compound  symmetry  functional  volume [Å³ per atom]
SrFeIrP2  I-4m2, tetragonal  MACE-MPA-0 (machine-learned potential)  17.9